* rhombohedral BaTiO₃, Nb replacing Ti: DFT (r2SCAN) Q_Bader(Nb), q = +1 2.82 e
* Nb_Mo+Cl_S complex, two substituents on neighbouring sites, in isolated free-standing monolayer 2H-MoS₂: hybrid DFT (HSE06) (remark: such sites, shapes and spins missed their lab check) q_Bader(Nb), charge state -1 1.71 e, d_NN(Cl–Nb), q = -1 2.51 Å, q_Bader(Cl), charge state -1 -0.58 e